Computed values

## 4H-germanium, Li at a substitutional site (site 1 of 2), substitution level 1/32
r²SCAN results
remark: doubtful: the k-mesh, or the interpolation on it, may be too coarse
⟨d<sub>NN</sub>⟩ (dopant site, 4-fold coordination): 2.429 Å
ΔV/V (per-atom volumes): 0.119 %

## tetragonal barium molybdate(VI), Mo-site Ag, substitution level 1/4
HSE06 results
⟨d<sub>NN</sub>⟩ (dopant site, 4-fold coordination): 1.939 Å
ΔV/V (per-atom volumes): 1.029 %